InCu4Pd7 [P-1, No. 2], (001) slab, 6.6 Å film by HSE06 (remark: doubtful) -> D(E) averaged from about 0.2 eV below to about 0.2 eV above E_F 0.310 states/eV per atom
Al4PdPt3Sr2 [P-4m2, No. 115], neutral platinum antisite on the aluminum site (site 1 of 3), 30-atom cell by r2SCAN -> D(E) averaged from about 0.4 eV below to about 0.4 eV above E_F 0.431 states/eV per atom
SnNiHf4 [P4/mcc, No. 124], (101) slab, 4.2 Å film by PBEsol -> D(E) averaged from about 0.2 eV below to about 0.2 eV above E_F 0.968 states/eV per atom
anti-ThCr2Si2-type BiLa2O2, fluorine on the oxygen site, 1 in 10 by PBEsol -> substitutional energy -0.33 eV
ordered In0.25Ga0.75Se [Pmm2, No. 25], neutral gallium antisite on the indium site, 32-atom cell, from the pure elements by rVV10 -> formation energy -0.23 eV
ordered In0.1Al0.9Sb [P1, No. 1], titanium on the aluminum site (site 9 of 9), 1 in 18 by rVV10 (remark: doubtful: it includes the strain energy of another functional's geometry) -> substitutional energy 1.10 eV
SnZr3Se6Te2 [P1, No. 1] by rev-vdW-DF2 -> average distance from Sn to its 6 nearest neighbors 2.829 Å
chalcopyrite CuBSe2 by r2SCAN -> lattice parameter a 5.288 Å, length of lattice vector c 9.667 Å
manganese diboride (MnB2) [P6/mmm, No. 191], aluminum on the boron site, 1 in 16 by HSE06 -> D(E) averaged from about 0.4 eV below to about 0.4 eV above E_F 0.076 states/eV per atom, net spin magnetic moment per cell 0.015 μ_B, maximum local spin moment 3.290 μ_B
VTa8N9 [R3m, No. 160], far pair by SG4 (remark: doubtful: it includes the strain energy of another functional's geometry) -> defect pairing energy (negative when pairing is favourable) -0.030 eV
CrHfSi [Pnma, No. 62], (010) slab, 5.1 Å film by PBEsol (remark: doubtful) -> work function Φ 3.91 eV
Pd2BaPSb [Fmmm, No. 69] by r²SCAN+SOC -> D(E) averaged from about 0.4 eV below to about 0.4 eV above E_F 0.410 states/eV per atom
Au3Pt [I4/mmm, No. 139], (100) slab, 6.2 Å film by PBEsol -> D(E) averaged from about 0.2 eV below to about 0.2 eV above E_F 0.469 states/eV per atom
Cd3Mg2S4Se [R3m, No. 160] by HSE12s -> calculated band gap 2.21 eV
CuCa2Sb [I4/mmm, No. 139] by r2SCAN -> Voigt–Reuss–Hill shear modulus 27.72 GPa, Young's modulus (Voigt–Reuss–Hill average) 68.74 GPa, elastic stiffness coefficient c11 80.08 GPa, elastic stiffness coefficient c12 30.97 GPa, elastic stiffness coefficient c13 21.13 GPa, elastic stiffness coefficient c33 89.67 GPa
LaPt4Zn2Al [R-3m] by PBEsol (remark: without LO-TO splitting) -> highest optical phonon frequency at Γ 365 1/cm
TiAlSiN [P6_3mc, No. 186] by SOGGA -> calculated band gap 0.00 eV
Sn3Zr5Si [P6_3/mcm, No. 193], aluminum on the silicon site, 1 in 4 by HSE06 -> substitutional energy 1.05 eV
cubic perovskite strontium metasilicate, copper on the silicon site, 1 in 8 by HSE06 (remark: doubtful: the moment doesn't fit the electron count, so bands are partly filled on this k-mesh) -> calculated maximum bandgap in the neighbourhood of the Fermi energy 3.994 eV, calculated energy of the lowest unoccupied state relative to the highest occupied state 0.000 eV, net spin magnetic moment per cell 2.5 μ_B, maximum local spin moment 1.089 μ_B
B4PAsBiSb [Pm, No. 6] by r2SCAN -> cell volume per atom 15.9 Å^3/atom
Ir4As4Te3Se [R3] by PBEsol -> ν_VRH 0.249, longitudinal wave velocity of the polycrystalline aggregate 5.123 km/s, polycrystalline shear wave velocity 2.963 km/s, Debye characteristic temperature from elastic data 366.5 K
InRh7 [Fm-3m, No. 225], cadmium on the indium site, 1 in 4 by HISS -> D(E) averaged from about 0.4 eV below to about 0.4 eV above E_F 0.624 states/eV per atom
CoNi3Cu4 [R3m], (11-20) surface, 4.9 Å film by r2SCAN -> surface energy γ 2.20 J/m²
Zn2Si2As3Sb [C2, No. 5], selenium on the antimony site, 1 in 4 by r2SCAN -> substitutional energy 0.08 eV